Calculated properties

Compound, Symmetry, Functional, Result
half-Heusler ScNiBi, F-43m, the RPA on a second structure type (on r²SCAN's orbitals), relative energy of the ZrBeSi-type form by the RPA 271 meV per atom; absolute RPA energy difference from the ZrBeSi-type form 271 meV per atom
cubic intermetallic YPtBi, "F-43m, #216", the RPA on a second structure type (on r²SCAN's orbitals), relative energy of the ZrBeSi-type form by the RPA 291 meV per atom
FeTiTe, F-43m, the RPA on a second structure type (on r²SCAN's orbitals), relative energy of the ZrBeSi-type form by the RPA 456 meV per atom; absolute RPA energy difference from the ZrBeSi-type form 456 meV per atom
half-Heusler LiMgSb, -, the RPA on a second structure type (on r²SCAN's orbitals), relative energy of the ZrBeSi-type form by the RPA 162 meV per atom; absolute RPA energy difference from the ZrBeSi-type form 162 meV per atom
cubic intermetallic ZrCuIn, "F-43m, #216", the RPA on a second structure type (on r²SCAN's orbitals), relative energy of the ZrBeSi-type form by the RPA -11 meV per atom
half-Heusler YPdSb, F-43m, the RPA on a second structure type (on r²SCAN's orbitals), relative energy of the ZrBeSi-type form by the RPA 134 meV per atom; absolute RPA energy difference from the ZrBeSi-type form 134 meV per atom
half-Heusler ZrPtPb, -, the RPA on a second structure type (on r²SCAN's orbitals), relative energy of the ZrBeSi-type form by the RPA 264 meV per atom; absolute RPA energy difference from the ZrBeSi-type form 264 meV per atom